When H interstitial near the o-Hf0.5Zr0.5O2(100)/a-SiO2 interface (6.2 Å into the orthorhombic Hf0.5Zr0.5O2 from interface 2, bonded to 1 O at charge +1, bonded to 1 Hf + 1 Zr at charge -1, Fermi level at the VBM of orthorhombic Hf0.5Zr0.5O2, against H2 molecules) is calculated with DFT-r2SCAN (remark: one site in one model; the H stays a proton, with its electrons on the stack's own atoms; not checked against measurements), the formation energy (q = 0) is 2.46 eV.

We ran DFT-r2SCAN on a boron–antimony defect pair (B_Ge–Sb_Si) in zinc blende SiGe (F-43m, #216) (an ordered alloy, charge 0, C3v symmetry, local vibrational mode: the highest of 3, 2-fold degenerate) and found that its Δω_harm (¹¹B→¹⁰B at defect B) is 24.5 cm^-1.